Simulation summary

When ordered Sc0.5In0.5N in P4/mmm (+1.2% uniaxial deformation along [110]) is calculated with r2SCAN, the lowest q = 0 optical phonon frequency ν_opt (minus sign if imaginary) is 149.7 1/cm. When Cl2F4Na2W in P4/mmm is calculated with PET-MAD-S 1.6 (machine-learned potential) (remark: doubtful: it relaxed to a cell whose proportions differ from the given one's by over 8%), the ΔHf is -1.9 eV/atom. We ran PBEsol on V2O2Te in I41md and found that its magnetic moment per atom is 0.6 μB/atom. We ran MACE-MPA-0 (machine-learned potential) on Fe2NiPt in P4mm (+3% [001] uniaxial strain, lateral dimensions fixed) and found that its strain energy is 11.46 meV/atom and its uniaxial stress (+ tensile, − compressive) is 8.953 GPa.